Calculations on a hexagonal InN(0001)B/monoclinic V2O5(001) junction, lattice match 2 with r²SCAN+rVV10 yield a shortest nearest-neighbor distance across the interface of 2.23 angstrom.
Calculations on Ca5Si3 on Si(111) with r²SCAN yield an interfacial energy γ of 0.456 J m-2.
With r²SCAN+rVV10, we obtain for Fm-3m SrF2(111) on I41/amd CaCrO4(100) an ideal work of separation (W_sep) of 0.644 J m-2, a shortest nearest-neighbor distance across the interface of 2.23 angstrom and an interfacial dipole of -0.419 eV.
With r²SCAN+rVV10, we obtain for a cubic MgS(100)/trigonal SrSb2O6(10-12) junction an ideal work of separation (W_sep) of 1.05 J m-2, a shortest nearest-neighbor distance across the interface of 1.98 angstrom and an interfacial dipole of -0.495 eV.
With r²SCAN+rVV10, we obtain for Cmmm BiTi8O7(010) on P63mc PbI2(0001) [4H polytype] a shortest nearest-neighbor distance across the interface of 3.17 angstrom and an interfacial dipole of -0.486 eV.
With a dielectric-dependent hybrid+SOC, we obtain for the KTaO3–CaHfO3 heterointerface, coherently strained to (001)-oriented SrTiO3 (remark: this method failed a lab check: barrier for electrons) a barrier height for electrons going from KTaO3 to CaHfO3 of 2.82 eV.
Calculations on the Sn3Zn8PbO16(101) surface (space group P2, No. 3) with r²SCAN (remark: may be polar) yield a surface energy of 1.24 J m-2.
Calculations on a cubic CdS(110)/orthorhombic MgTe2O5(001) junction with r²SCAN+rVV10 yield an ideal work of separation (W_sep) of 0.325 J m-2, a shortest nearest-neighbor distance across the interface of 2.37 angstrom and an interfacial dipole of 0.936 eV.
Calculations on the Cd0.6875Zn0.3125Se–Mg0.625Zn0.375Se heterointerface, coherently strained to (001)-oriented InP with HSE06+SOC yield a barrier height for electrons going from Cd0.6875Zn0.3125Se to Mg0.625Zn0.375Se of 0.816 eV, a barrier height for holes going from Cd0.6875Zn0.3125Se to Mg0.625Zn0.375Se of 0.536 eV, a calculated energy gap of Cd0.6875Zn0.3125Se of 1.56 eV and a calculated energy gap of Mg0.625Zn0.375Se of 2.91 eV.
Calculations on ML WSe2 in contact with Pd(110) with r²SCAN+rVV10 with HSE06 band edges (remark: this method failed a lab check: a barrier's change between two contacts, against spectra) yield an electron barrier height of 1.06 eV and a hole barrier height of 0.687 eV.
With a learned potential, on a structure that the potential relaxed and DFT didn't, we obtain for InHfPt2 (space group Fm-3m, No. 225) a MLIP-relaxed volume (no DFT relaxation) of 17.46 Å³/atom, a formation energy from a machine-learning potential on its own relaxed structure without DFT relaxation of -0.872 eV per atom and a ΔE_MLIP vs. competing phases (MLIP-relaxed, not DFT-relaxed) of 36 meV/atom.
Calculations on Fm-3m LiBr(100) on I-42d CaGeN2(001) with r²SCAN+rVV10 yield an ideal work of separation (W_sep) of 0.788 J m-2, a shortest nearest-neighbor distance across the interface of 1.94 angstrom and an interfacial dipole of 0.574 eV.
Calculations on R-3c Ni3C(01-12) on Fm-3m SrS(100) with r²SCAN+rVV10 yield a shortest nearest-neighbor distance across the interface of 2.26 angstrom and an interfacial dipole of 1.96 eV.
Calculations on F-43m GaP(110) on Pnnm FeP2(101) with r²SCAN+rVV10 with HSE06 band edges yield a barrier height for holes going from GaP to FeP2 of -0.162 eV and a barrier height for electrons going from FeP2 to GaP of 0.436 eV.
Calculations on a hexagonal Mg(10-11)/tetragonal Gd2BiO2(101) junction, lattice match 4 with r²SCAN+rVV10 yield an ideal work of separation (W_sep) of 1.21 J m-2, a shortest nearest-neighbor distance across the interface of 2.02 angstrom and a ΔΦ (Mg relative to Gd2BiO2) of 0.165 eV.
With HSE06+SOC, we obtain for the Ga0.375Al0.625N–Ga0.25Al0.75N heterointerface, coherently strained to (0001)-oriented AlN a barrier height for electrons going from Ga0.375Al0.625N to Ga0.25Al0.75N of 0.196 eV, a calculated energy gap of Ga0.375Al0.625N of 4.69 eV and a calculated energy gap of Ga0.25Al0.75N of 5.04 eV.
With r²SCAN+rVV10, we obtain for a cubic LiI(111)/hexagonal MnTe(0001) junction, lattice match 2 an ideal work of separation (W_sep) of 0.955 J m-2, a shortest nearest-neighbor distance across the interface of 2.92 angstrom and an interfacial dipole of -0.185 eV.
Calculations on the hexagonal MoS2(0001)/hexagonal BeO(0001)A interface with r²SCAN+rVV10 with HSE06 band edges yield a barrier height for holes going from MoS2 to BeO of 1.75 eV and a barrier height for electrons going from BeO to MoS2 of -6.40 eV.
Calculations on rocksalt hafnium(IV) carbide (space group Fm-3m, No. 225) with r²SCAN+rVV10 yield a rigidity modulus of 198 GPa and a modulus of elasticity in tension of 470 GPa. Experimentally, HfC (Fm-3m) has a shear modulus of 179 GPa (ceramic, 298 K, self-bonded sintered compact) and a Young's modulus of 424 GPa (rock salt).
Calculations on F-43m BP(110) on P4/nmm TmOI(001) with r²SCAN+rVV10 yield an ideal work of separation (W_sep) of 0.211 J m-2, a shortest nearest-neighbor distance across the interface of 3.77 angstrom and an interfacial dipole of 0.0993 eV.
Calculations on the cubic SrTiO3(110)/orthorhombic Ca2SnO4(101) interface with r²SCAN+rVV10 with HSE06 band edges yield a barrier height for holes going from SrTiO3 to Ca2SnO4 of 0.344 eV and a barrier height for electrons going from Ca2SnO4 to SrTiO3 of -0.795 eV.
With r²SCAN+rVV10, we obtain for an orthorhombic CaCl2(010)/SnSe(100) [Pnma] junction, lattice match 2 an ideal work of separation (W_sep) of 0.169 J m-2, a shortest nearest-neighbor distance across the interface of 3.20 angstrom and an interfacial dipole of 0.544 eV.
With r²SCAN+rVV10, we obtain for a cubic HoTl(110)/cubic CaF2(111) junction, lattice match 4 a shortest nearest-neighbor distance across the interface of 2.16 angstrom and an interfacial dipole of 1.35 eV.
Calculations on P63/mmc Zr2InN(0001) on Pm-3m KTaO3(110), fit 2 with r²SCAN+rVV10 with HSE06 band edges (remark: this method failed a lab check: a barrier's change between two metals on one substrate) yield an electron barrier height of -0.213 eV and a hole barrier height of 3.64 eV.